- Na4MgGe2Se6 in No. 5: r²SCAN energy separation between the two highest valence bands 0.14 eV
- La2Ir4Ge3P in No. 115: r²SCAN electric field gradient V_zz at La -2.05 ×10²¹ V/m², quadrupole asymmetry parameter for lanthanum 0.10, La quadrupolar coupling constant C_Q (absolute value) 10.2 MHz, highest ν_NQR(La) 2.19 MHz, electric field gradient V_zz at P -2.33 ×10²¹ V/m², quadrupole asymmetry parameter for phosphorus 0.00
- ordered Cu3Ga0.25Al0.75 in No. 123: r²SCAN absorption cross section per unit volume of a small sphere in water from 400 to 700 nm 24 μm²/μm³, absorption cross section per unit volume of a small sphere in water from 700 to 1350 nm 0.94 μm²/μm³
- C16H9BCl4F2N2O in No. 2: r2SCAN+rVV10 average F Bader charge -0.86 e